compound & symmetry & method & result \\
\hline
rhombohedral Ag$_{4}$Br$_{5}$Cu & R3m & r2SCAN meta-GGA & formation energy from the elements -0.5 eV/atom \\
cubic IrLiSiTi & F$\bar{4}$3m & HSE06 hybrid DFT & computed lowest direct bandgap 2.480 eV \\
Fe5CoNi & Cm & PET-OMat-S (machine-learned potential) & lowest Γ-point phonon frequency excluding acoustic modes (imaginary reported as negative) 156.5 cm^-1 \\
rhombohedral ordered Hf$_{0.5}$Zr$_{0.5}$N & R$\bar{3}$m & DFT-LDA & electronic density of states near the Fermi level (within about 0.2 eV) 0.317 states/eV per atom; avg. Fermi velocity v$_{F}$ 8.338 10⁵ m/s \\